Crystal	Space group	Case	Method	Remark	Result
Bi12SnO20	I23	F on O's site	the study of a defect in HSE06 (with r2SCAN's lattice and size correction)	-	HSE06 acceptor ionisation energy of the defect, measured from the top of the valence band 2.70 eV; HSE06 depth of the defect's deepest level from the nearer band edge 0.92 eV; dopant donor ionisation energy from the conduction-band edge calculated with HSE06 0.92 eV
CuMg4Zn4Be6AlTe16	I-4, no. 82	lithium substitutional on beryllium	the study of a defect in HSE06 (with r2SCAN's lattice and size correction)	-	HSE06 acceptor ionisation energy of the defect, measured from the top of the valence band 0.38 eV; HSE06 depth of the defect's deepest level from the nearer band edge 0.38 eV
TlScSiSeS3	P21, no. 4	hafnium substitutional on scandium	the study of a defect in HSE06 (with r2SCAN's lattice and size correction)	-	HSE06 acceptor ionisation energy of the defect, measured from the top of the valence band 2.90 eV
BiMg3Al5Te9	P1, no. 1	bromine substitutional on tellurium	the study of a defect in HSE06 (with r2SCAN+rVV10's lattice and size correction)	-	HSE06 acceptor ionisation energy of the defect, measured from the top of the valence band 1.86 eV; HSE06 depth of the defect's deepest level from the nearer band edge 0.77 eV; Br donor level below the conduction band minimum (HSE06) 0.77 eV
KScTe2	R-3m, no. 166	magnesium substitutional on scandium	a hydrogen-like model (on r2SCAN's band mass)	a hydrogen-like estimate	HSE06 acceptor ionisation energy of the defect, measured from the top of the valence band 0.03 eV; HSE06 depth of the defect's deepest level from the nearer band edge 0.03 eV
Ag3S2O7	P-1, no. 2	nitrogen substitutional on oxygen	the study of a defect in HSE06 (with r2SCAN's lattice and size correction)	-	HSE06 acceptor ionisation energy of the defect, measured from the top of the valence band 0.96 eV; HSE06 depth of the defect's deepest level from the nearer band edge 0.96 eV